Relaxed structures from a DFT study of the etch step (*Ge)2(*GeH)GeF + H2O(g) → (*Ge)2GeF(OH) + *GeH2 (H2O breaking the Ge-Ge dimer bond) on Ge(100)-(2×1), with one H on each dimer atom

They can include metastable forms, forms that only their symmetry keeps from distorting, and reference structures, such as a clean host or a free molecule. Many lattices were held, and may come from another functional. Learned potentials proposed many of the starting structures, and made any amorphous part.

A slab (1 F, 56 Ge, 25 H and 1 O atoms), relaxed in r2SCAN+rVV10 with the first 32 atoms held:
83
Lattice="11.3135 0 0 0 11.3135 0 0 0 27.5" pbc="T T F"
H 3.677 0.849 6.007
H 9.331 0.846 6
H 4.808 1.98 6.007
H 10.467 1.982 6
H 0.846 3.674 6
H 6.505 3.677 6.007
H 1.982 4.811 6
H 7.637 4.808 6.007
H 3.674 6.503 6
H 9.334 6.505 6.007
H 4.811 7.639 6
H 10.465 7.637 6.007
H 0.849 9.334 6.007
H 6.503 9.331 6
H 1.98 10.465 6.007
H 7.639 10.467 6
Ge 2.828 0 6.937
Ge 8.485 0 6.937
Ge 0 2.828 6.937
Ge 5.657 2.828 6.937
Ge 2.828 5.657 6.937
Ge 8.485 5.657 6.937
Ge 0 8.485 6.937
Ge 5.657 8.485 6.937
Ge 1.414 1.414 8.352
Ge 7.071 1.414 8.352
Ge 4.243 4.243 8.352
Ge 9.899 4.243 8.352
Ge 1.414 7.071 8.352
Ge 7.071 7.071 8.352
Ge 4.243 9.899 8.352
Ge 9.899 9.899 8.352
Ge 11.293 0.02 9.763
Ge 8.509 2.805 9.764
Ge 2.805 2.854 9.764
Ge 0.019 5.636 9.759
Ge 5.633 5.68 9.762
Ge 2.849 8.464 9.764
Ge 8.463 8.508 9.763
Ge 5.678 11.294 9.758
Ge 4.244 1.414 11.091
Ge 7.07 4.241 11.092
Ge 9.903 7.075 11.094
Ge 1.412 9.898 11.098
Ge 9.901 1.413 11.263
Ge 1.41 4.248 11.259
Ge 4.24 7.07 11.263
Ge 7.07 9.905 11.257
Ge 2.829 0.002 12.46
Ge 5.653 2.831 12.461
Ge 8.487 5.655 12.456
Ge 0.01 8.477 12.471
Ge 0.003 2.83 12.724
Ge 2.812 5.668 12.727
Ge 5.648 8.5 12.715
Ge 8.487 11.309 12.727
Ge 1.491 1.33 14.02
Ge 6.989 1.49 14.018
Ge 4.279 4.153 14.013
Ge 9.827 4.327 14.02
Ge 7.168 7.034 14.004
Ge 1.343 7.156 14.05
Ge 9.988 9.819 14.019
Ge 4.154 9.981 14.026
Ge 6.209 5.107 15.166
Ge 5.131 0.524 15.289
Ge 3.357 2.284 15.289
Ge 7.978 3.337 15.279
Ge 10.789 6.185 15.294
Ge 9.029 7.96 15.295
Ge 2.303 9.018 15.308
Ge 0.533 10.784 15.286
O 2.958 5.771 16.558
H 5.513 0.145 16.739
H 2.975 2.661 16.742
H 8.31 3.007 16.745
H 11.145 5.792 16.746
H 8.624 8.342 16.736
H 0.139 11.18 16.729
F 5.725 5.553 16.84
H 3.887 5.742 16.843
H 2.685 8.673 16.76
H 2.516 5.114 17.105
